wurtzite-type GaN with iron substituted on 4.17% of the cation sites, stress-free, one quasi-random Ga46Fe2N48 cell
functional: DFT-HSE06
remark: the same calculation in r2SCAN+rVV10 missed its lab check
high-frequency dielectric constant perpendicular to the c axis: 5.20
εzz^∞ (z ∥ c): 5.34

strontium- and germanium-codoped wurtzite AlN, with 25% and 25% of cation sites occupied, respectively, stress-free, one quasi-random Al24Sr12Ge12N48 cell
functional: r²SCAN+rVV10
remark: this method missed its lab check
high-frequency dielectric constant perpendicular to the c axis: 5.16
εzz^∞ (z ∥ c): 5.24

wurtzite Zn0.67Mg0.33O with Sc on 12.5% of the cation sites and compensating vacancies on 6.25% of the cation sites, stress-free, one quasi-random Zn23Mg16Sc6O48 cell
functional: DFT (LDA)
remark: the same calculation in r2SCAN+rVV10 missed its lab check
high-frequency dielectric constant perpendicular to the c axis: 3.82
εzz^∞ (z ∥ c): 3.90

wurtzite-type GaN with chromium substituted on 8.33% of the cation sites, stress-free, one quasi-random Ga44Cr4N48 cell
functional: DFT-HSE06
remark: the same calculation in r2SCAN+rVV10 missed its lab check
high-frequency dielectric constant perpendicular to the c axis: 5.39
εzz^∞ (z ∥ c): 5.59

wurtzite-type ZnO with cadmium substituted on 25% of the cation sites, (0001) film at -3% biaxial strain, one quasi-random Zn36Cd12O48 cell
functional: DFT-r2SCAN
remark: the same calculation in r2SCAN+rVV10 missed its lab check
high-frequency dielectric constant perpendicular to the c axis: 4.96
εzz^∞ (z ∥ c): 5.18